First-principles data

compound  case  theory  remark  result
gaseous i-C3F7  name: heptafluoroisopropyl radical  r²SCAN-D4//ωB97X-D3(BJ)  this method's mean absolute error is over its lab check's limit  adiabatic electron affinity EA_ad 2.35 eV
CH3N adsorbed on Al-terminated Al3Ta(110)  -  optB88-vdW//rev-vdW-DF2  the same calculation in rev-vdW-DF2 missed its lab check  formation energy relative to CH4(g), NH3(g) and H2(g) -0.15 eV
gaseous AlCl3(C2H4)  name: trichloro(ethylene)aluminium  PBE0-D3(BJ)//ωB97X-D3(BJ)  not checked against measurements; DFT may falsely share the charge between the ion's pieces  adiabatic ionisation energy (cation relaxes to weakly associated fragments) 9.95 eV
vacancy-compensated Lu-doped Pca2₁ Hf0.5Zr0.5O2, Lu on 18.8% of cation sites and vacancies on 4.69% of O sites  unstressed, disorder represented by a single Hf13Zr13Lu6O61 quasirandom cell  HSE  not checked against measurements; the polar phase is strongly distorted  bulk modulus (Voigt–Reuss–Hill average) 206 GPa; arithmetic mean of the Voigt and Reuss shear moduli 90 GPa
4H-silicon carbide  Mg-C pair (Mg(Si)–C(i)), 4H polytype, charge -2, Cs symmetry, local vibrational mode: the highest of 3, mainly a stretch of C-C  PBEsol at r²SCAN's lattice  -  harmonic vibrational frequency 1575 cm⁻¹
non-crystalline InGaZnO4  Ga atom (neighbours O at 1.81, 1.83, 1.84 and 1.89 Å; nearest metal Zn at 3.09 Å; 2.44 Å from the defect) at interstitial H (charge +1; as a hydroxyl; nearest metals Zn at 2.2 Å, Ga at 2.4 Å, In at 2.7 Å, Ga at 2.8 Å and In at 2.9 Å)  r²SCAN ΔSCF  not checked against measurements; a learned potential made the glass; without the cell's charged background, about 0.2 eV higher per unit of positive charge  core-electron binding energy shift ΔCEBE of Ga 2p from the Ga mean in the defect-free film 0.24 eV
amorphous Ta2O5 with 4.7 OH/nm²  reaction Hf(OtBu)4 → Hf(OtBu)3* + OtBu* (Hf(OtBu)4 = tetrakis(tert-butoxo)hafnium), 10 Pa gas pressure, 1.27 nm² cell  transition-state theory on r²SCAN+rVV10  this method missed its lab check on sticking probabilities; crowded by its periodic images; one patch of a glass that a learned potential made; the slab has a lower form; with estimated vibrations  log10(A / s⁻¹) for the reaction from the adsorbed state at 250 °C 10.6; common logarithm of the forward reaction rate coefficient (per second, from the adsorbed state) at 250 °C 4.4
amorphous In-Ga-Zn oxide (In:Ga:Zn = 1:3:2)  Ga atom (neighbours O at 1.84, 1.85, 1.86 and 1.92 Å; nearest metal Zn at 2.82 Å; 4.86 Å from the defect) at an O vacancy holding one H (charge 0; as H on metal; the missing O was bonded to 1 Ga and 3 Zn; nearest metals Zn at 1.4 Å, Ga at 1.8 Å, Ga at 3.2 Å, Zn at 3.4 Å and Ga at 3.6 Å)  r²SCAN  a learned potential made the glass; this form is never the stable one in HSE06  Ns↑ − Ns↓ in the atom's PAW sphere 0.004 electrons; np↑ − np↓ within the atomic PAW sphere 0.004 electrons; d component of the site-projected spin magnetisation (PAW sphere) 0.001 electrons